| Formula | Case | Functional | Remark | Isotropic ⁵³Cr hyperfine coupling a [MHz] | Axial ⁵³Cr hyperfine coupling b (A∥ = a + 2b) [MHz] |
|---|---|---|---|---|---|
| diamond (carbon) | point defect Cr_C, charge 0, spin 1, about Td symmetry, nucleus: Cr with 12 C at 1.78 to 2.57 Å, part of the defect and with the most spin | r2SCAN on HSE06 geometries | transition-metal guests' couplings missed their lab check; the orbital term is left out, and may be large; in a test radical the isotropic part was over 25% off the all-electron value | -1.53 | 0.00 |